## wurtzite AlN in P63mc, Ca on Al's site next to Hf on Al's site, charge +1, spin 1/2, about C1 symmetry, nucleus: Al with 4 N at 1.85 to 1.90 Å, 1.9 Å from the atom with the most spin, the higher in isotropic coupling's size of 2 such
DFT-HSE06 results
remark: the isotropic part lacks core polarization
²⁷Al isotropic hyperfine coupling constant: -28.5 MHz
²⁷Al anisotropic hyperfine constant b (A∥ = a + 2b): 0.85 MHz

## alpha-Al2O3 in R-3c, Mg on Al's site next to interstitial Cu, charge -1, spin 1/2, about C3 symmetry, nucleus: Al with 3 O at 1.79 Å and 1 Cu at 2.12 Å, with the most spin
PBEsol on HSE06 geometries results
remark: this charge is never the stable one; the isotropic part lacks core polarization
²⁷Al isotropic hyperfine coupling constant: 899 MHz
²⁷Al anisotropic hyperfine constant b (A∥ = a + 2b): 23.5 MHz